First-principles data

Ba3La2Sb4 in C2221
functional: r²SCAN
volume: 38 Å³ per atom

YAu4P2F in Pm
functional: r2SCAN+rVV10
volume: 18 Å³ per atom